Computed values

| compound | symmetry | system | theory | remark | result |
|---|---|---|---|---|---|
| Sr3In2O5Se | P4/mmm, #123 | on the lattice of Ba3In2O5Se | HSE12s | without LO-TO splitting | highest Γ-point phonon frequency 677 1/cm |
| Sn2PtS6 | P-31m, #162 | - | r2SCAN+rVV10 | - | crystal density 5.208 g/cm3; mean NN distance 2.430 Å; a 6.258 Å; length of lattice vector c 5.874 Å; S–neighbour distance averaged over the 3 closest atoms 2.509 Å |
| Mg2BeHgZn2Te6 | C2, #5 | - | PET-OMAD-S (machine-learned potential) | - | formation enthalpy -0.5 eV/atom |
| RbCsMgBr3Cl | Imm2, #44 | - | DD-r2SCANH | - | calculated E_g 7.1 eV |